Computed values

RPBE ΔSCF on r2SCAN+rVV10 geometries gives a surface Co atom (bonded to H and 9 Co; level with the adsorbate-free surface's top heavy atom; one of 2 alike) beside reacted SiH(NMe2)3 (split into C6H18N3Si (on Co) and H (on Co)) on bare Co(0001) surface (θ = 1.19 nm⁻²) (remark: its lab check passed, but had no case like this; its calibration, in a metal, may not carry over; other products may be lower; about the mean of a spin-split line) a core-level Co 2p3/2 binding energy (from the Fermi level, calibrated to one measured line) of 778.15 eV.
r2SCAN ΔSCF on r2SCAN+rVV10 geometries gives a surface Co atom (bonded to 7 Si, and to C of the adsorbate; 0.3 Å below the adsorbate-free surface's top heavy atom) beside intact adsorbed CO on CoSi2(111) (bare, Si-Co-Si termination) (θ = 0.91 nm⁻²) (remark: its lab check passed, but had no case like this; its calibration, in a metal, may not carry over) a core-level Co 2p3/2 binding energy (from the Fermi level, calibrated to one measured line) of 779.03 eV.